When He bound to the C vacancy in WC (tungsten carbide) [P-6m2] (4 W and 1 C around He, counting the energy to form the vacancy, He dissolved from its own gas, removed C placed in a pure C reservoir) is calculated with r²SCAN+rVV10 on rescaled r²SCAN geometries (remark: not checked against measurements), the E_sol (no ZPE) is 6.54 eV and the E_sol incl. r2SCAN ZPE is 6.63 eV.
We ran r²SCAN+rVV10 on the band of the O-H stretch of weakly hydrogen-bonded OH bonded to Si (one mode per cell) at the reacting site before the step O-H* + O-MoCl4* → (O)2MoCl3* + HCl (earlier: MoCl5 binds at O-H and loses Cl as HCl) on a-SiO2 (4.1 OH/nm²) (1.5 nm² supercell) (remark: such values missed their lab check in r2SCAN+rVV10; one small patch, and a learned potential made the glass) and found that its harmonic normal-mode frequency is 3745 1/cm and its harmonic frequency with H replaced by D is 2727 1/cm.
When the reaction Ga(CH3)2* + H* → GaCH3* + CH4(g) (elimination from an adsorbed fragment; the group's CH3 leaves with the other site's H) at two bonded surface atoms (In-H and N-Ga(CH3)2) on otherwise bare InN(10-10) (surface cell area 1.61 nm²) is calculated with RPBE//r²SCAN+rVV10 (remark: not checked against measurements; a carrier lies partly on the slab's underside; the surface rearranged as it relaxed), the reaction energy including product desorption is -0.44 eV, the ΔE_rxn (adsorbed products, before desorption) is -0.29 eV and the desorption energy of the gaseous product is -0.15 eV.
We ran PBE0-D3(BJ)//ωB97X-D3(BJ) on the gas-phase dissociative ionization e⁻ + Pt(CO)2(thf) → Pt(CO)2⁺ + THF + 2 e⁻ (thf: tetrahydrofuran) (remark: not checked against measurements) and found that its thermochemical onset at 0 K is 9.32 eV.
When solute Rh atoms in WN (tungsten mononitride) [Pm-3m] (chemical potentials bounded by the elemental phases or spontaneous vacancy formation, competing compounds not considered) is calculated with r2SCAN (remark: not checked against measurements), the equilibrium interstitial diffusion activation energy Q in the W-rich limit, measured from its lowest-energy site is 5.28 eV and the equilibrium interstitial diffusion activation energy Q in the N-rich limit, measured from its lowest-energy site is 6.24 eV.
When an additional Ar atom in a-Ru50Ta50 (in one cell, at the highest saddle of the easiest endless path, with nearby atoms Ru 2.33, Ru 2.45, Ta 2.45, Ta 2.54, Ta 2.71, Ta 3.03 Å away, without zero-point energy) is calculated with r2SCAN (remark: not checked against measurements; the chain of hops may not join up in DFT; for H in metallic glasses such barriers are mostly above the measured ones; a learned potential made the glass), the activation energy for permeation per atom, referenced to gaseous Ar is 8.94 eV and the activation energy of the diffusion coefficient is 2.60 eV.
When a Si dangling bond (backed by three Si, a centre of the Pb family) with added OH near the interface of Si2N2O/Si(001) interface (z = 0.9 Å into Si, with z = 0 at interface 1) is calculated with HSE06 (remark: one site in one model; shallow levels aren't counted; a lower structure may be missing; its depth differs with its charge), the charge state stable for all Fermi levels in the Si band gap is 0.00 e.
When a Rh2Si(001) slab [Pnma] (Co2Si-type structure (b < a < c), 22.1 Å slab relaxed in a 1×1 cell, cleaved between atomic planes 0.80 Å apart, Rh-terminated on both sides, outermost Rh atom) is calculated with r2SCAN (remark: r2SCAN probably overstates the clean faces' magnetism), the outward displacement from the ideal bulk position is -0.16 Å, the displacement parallel to the surface from the ideal bulk site is 0.14 Å, the partial charge from Bader analysis is -0.69 e and the shortest Rh-Si interatomic distance is 2.342 Å.
We ran r²SCAN+rVV10 on the reaction B(CH3)3(g) → B(CH3)2* + CH3* (dissociative adsorption) at two bonded surface atoms (bare C and bare C) on (110) surface of diamond covered with hydrogen except at the reaction site (surface cell area 1.07 nm²) and found that its qB(reacting B, TS) is 1.87 e.
When a Ga atom (bonded to 4 O; 3.91 Å from the defect) at an O vacancy with one H 2.1 Å away (charge -1; as H on metal; the missing O was bonded to 1 Ga and 3 Zn; the metals nearest to the vacant site are Ga at 1.5 Å, Zn at 1.7 Å, Zn at 1.8 Å, Zn at 2.0 Å and Zn at 3.3 Å) in amorphous In-Ga-Zn oxide (In:Ga:Zn = 1:1:2) is calculated with r2SCAN (remark: such values missed their lab check; a learned potential made the glass; it may ionize in a larger cell; metals trap two of the electrons, and in HSE06 such forms are almost never as stable as charge +1), the ⁷¹Ga C_Q is 14.6 MHz and the ηQ is 0.73.
We ran PBEsol on rescaled r²SCAN geometries on Ar migration by the interstitial mechanism in Ta [Im-3m] (remark: not checked against measurements) and found that its activation barrier for 3D migration neglecting zero-point vibrational energy is 0.65 eV and its migration energy Em for three-dimensional diffusion including r2SCAN ZPE is 0.64 eV.
We ran optB86b-vdW on r²SCAN geometries on vacancy-mediated indium diffusion in ZrN (zirconium mononitride) [Fm-3m] (on the N sublattice, in a pair with one N vacancy) (remark: not checked against measurements) and found that its Eb(solute–vacancy), with Eb > 0 for attraction is 0.18 eV.